Computed values

- TiCl₄ adsorbed on the bare (110) facet of Nb, 0.81 intact molecules per nm²: r2SCAN+rVV10 shortest Ti-Nb bond length between adsorbate and surface 2.60 Å, shortest Cl-Nb bond length between adsorbate and surface 2.67 Å, maximum change in Ti–Cl bond length upon adsorption 0.302 Å